* CdZn5S4Te2 [Cm, No. 8]: PBEsol calculated electronic band gap 0.7 eV
* SnGeS4 [I4_1/a, No. 88], two-dimensional crystal, N = 3 layers: rev-vdW-DF2 electron affinity χ 4.9 eV